First-principles data

## monoclinic Ga$_2$O$_3$, Mn dopant on a Ga site, charge 0, spin 2, on the Ga site with 6 O at a mean 2.00 Å, about C1 symmetry, nucleus: O with 3 Ga at 1.84 to 2.03 Å and 1 Mn at 2.21 Å, 2.21 Å from the atom with the most spin
DD-PBE0 on HSE06 geometries results
¹⁷O A$_{iso}$: -12.0 MHz
axial component of the ¹⁷O hyperfine tensor, (A∥ − A$_{iso}$)/2: -2.41 MHz
net spin within the atom's Voronoi cell: 0.056 electrons

## low quartz (SiO$_2$), F interstitial, charge 0, spin 1/2, about C1 symmetry, nucleus: O with 2 Si at 1.68 to 2.04 Å, with the most spin
DD-PBE0 on HSE06 geometries results
¹⁷O A$_{iso}$: -65.1 MHz
axial component of the ¹⁷O hyperfine tensor, (A∥ − A$_{iso}$)/2: -134 MHz
quadrupolar coupling constant χ of oxygen-17: -13.9 MHz
net spin within the atom's Voronoi cell: 0.873 electrons

## sapphire (Al$_2$O$_3$), Hf dopant on an Al site, charge 0, spin 1/2, about C3 symmetry, nucleus: O with 4 Al at 1.86 to 1.98 Å, 3.3 Å from the atom with the most spin, mean of 3 alike
r2SCAN on HSE06 geometries results
remark: in a test radical the isotropic part was over 25% off the all-electron value
¹⁷O A$_{iso}$: -26.0 MHz
axial component of the ¹⁷O hyperfine tensor, (A∥ − A$_{iso}$)/2: -2.21 MHz

## rutile SnO$_2$ [P4$_2$/mnm, #136], Ti dopant on a Sn site, charge +1, spin 1/2, about C2v symmetry, nucleus: O with 2 Sn at 2.20 Å and 1 Ti at 2.21 Å, with the most spin
PBEsol on HSE06 geometries results
¹⁷O A$_{iso}$: -16.3 MHz
axial component of the ¹⁷O hyperfine tensor, (A∥ − A$_{iso}$)/2: -62.7 MHz
quadrupolar coupling constant χ of oxygen-17: -2.74 MHz
net spin within the atom's Voronoi cell: 0.442 electrons

## HfO$_2$ [Pca2$_1$, #29], oxygen–hafnium divacancy, charge -1, spin 1/2, on the O site with 3 Hf at a mean 2.10 Å, about C1 symmetry, nucleus: O with 3 Hf at 2.09 to 2.10 Å, 2.71 Å from the atom with the most spin
DD-PBE0 on HSE06 geometries results
remark: this charge is never the stable one; the electron may be partly the host's own
¹⁷O A$_{iso}$: -5.17 MHz
axial component of the ¹⁷O hyperfine tensor, (A∥ − A$_{iso}$)/2: -3.72 MHz
quadrupolar coupling constant χ of oxygen-17: 1.37 MHz
net spin within the atom's Voronoi cell: 0.020 electrons

## bixbyite In2O3 [Ia-3], vacancy of In, charge -2, spin 1/2, on the In site with 6 O at a mean 2.19 Å, about C1 symmetry, nucleus: O with 3 In at 2.20 to 2.28 Å, with the most spin
DD-PBE0 on HSE06 geometries results
remark: this charge is never the stable one
¹⁷O A$_{iso}$: -48.4 MHz
axial component of the ¹⁷O hyperfine tensor, (A∥ − A$_{iso}$)/2: -124 MHz
quadrupolar coupling constant χ of oxygen-17: -13.9 MHz
net spin within the atom's Voronoi cell: 0.851 electrons

## InGaZnO$_4$ [P2/m, #10], O self-interstitial next to a Ga antisite on the Zn site, Ga and Zn ordered in rows, charge 0, spin 1/2, about C1 symmetry, nucleus: O with 2 Ga at 1.81 to 1.88 Å, part of the defect and with the most spin
PBEsol on HSE06 geometries results
remark: this charge is never the stable one
¹⁷O A$_{iso}$: -38.8 MHz
axial component of the ¹⁷O hyperfine tensor, (A∥ − A$_{iso}$)/2: -77.8 MHz
net spin within the atom's Voronoi cell: 0.479 electrons

## alpha-quartz GeO$_2$ [P3$_1$21, #152], H interstitial next to a vacant O site, charge 0, spin 1/2, about C1 symmetry, nucleus: O with 2 Ge at 1.73 to 1.79 Å, 1.79 Å from the atom with the most spin
DD-PBE0 on HSE06 geometries results
remark: this charge is never the stable one
¹⁷O A$_{iso}$: -114 MHz
axial component of the ¹⁷O hyperfine tensor, (A∥ − A$_{iso}$)/2: -12.8 MHz
quadrupolar coupling constant χ of oxygen-17: -7.31 MHz
net spin within the atom's Voronoi cell: 0.085 electrons

## monoclinic ZrO$_2$, Cu dopant on a Zr site, charge -2, spin 1/2, about C1 symmetry, nucleus: O with 1 Cu at 2.10 Å and 3 Zr at 2.14 to 2.26 Å, 2.1 Å from the atom with the most spin
DD-PBE0 on HSE06 geometries results
¹⁷O A$_{iso}$: -41.2 MHz
axial component of the ¹⁷O hyperfine tensor, (A∥ − A$_{iso}$)/2: -12.5 MHz
quadrupolar coupling constant χ of oxygen-17: -1.66 MHz
net spin within the atom's Voronoi cell: 0.070 electrons

## sinoite (Si$_2$N$_2$O), vacant N site, charge -2, spin 1/2, about C1 symmetry, nucleus: O with 2 Si at 1.61 to 1.68 Å, 3.44 Å from the atom with the most spin
PBEsol on HSE06 geometries results
¹⁷O A$_{iso}$: -8.69 MHz
axial component of the ¹⁷O hyperfine tensor, (A∥ − A$_{iso}$)/2: -2.68 MHz
quadrupolar coupling constant χ of oxygen-17: -4.22 MHz
net spin within the atom's Voronoi cell: 0.019 electrons

## rutile TiO2 [P42/mnm], vacancy of O next to a vacancy of Ti, charge -1, spin 1/2, about C1 symmetry, nucleus: O with 2 Ti at 1.98 to 2.01 Å, with the most spin
DD-PBE0 on HSE06 geometries results
remark: this charge is never the stable one
¹⁷O A$_{iso}$: -35.1 MHz
axial component of the ¹⁷O hyperfine tensor, (A∥ − A$_{iso}$)/2: -120 MHz
quadrupolar coupling constant χ of oxygen-17: -13.4 MHz
net spin within the atom's Voronoi cell: 0.819 electrons

## HfZrO4 [Pc], C on O's site next to interstitial H, polar orthorhombic phase, Hf and Zr in alternate (001) planes, charge 0, spin 1/2, on the O site with 2 Hf and 1 Zr at a mean 2.11 Å, about C1 symmetry, nucleus: O with 2 Hf at 2.05 to 2.16 Å and 1 Zr at 2.15 Å, 2.83 Å from the atom with the most spin
PBEsol on HSE06 geometries results
remark: this charge is never the stable one
¹⁷O A$_{iso}$: -3.71 MHz
axial component of the ¹⁷O hyperfine tensor, (A∥ − A$_{iso}$)/2: -3.75 MHz
quadrupolar coupling constant χ of oxygen-17: 1.37 MHz
net spin within the atom's Voronoi cell: 0.025 electrons

## wurtzite ZnO [P6$_3$mc, #186], Zn self-interstitial next to a N dopant on an O site, charge +2, spin 1/2, about C1 symmetry, nucleus: O with 4 Zn at 1.94 to 1.99 Å, 3.18 Å from the atom with the most spin
HSE06 results
¹⁷O A$_{iso}$: -10.3 MHz
axial component of the ¹⁷O hyperfine tensor, (A∥ − A$_{iso}$)/2: -8.09 MHz
quadrupolar coupling constant χ of oxygen-17: -0.79 MHz
EFG asymmetry parameter η: 0.65
net spin within the atom's Voronoi cell: 0.046 electrons
PAW-sphere s spin population of the atom: 0.002 electrons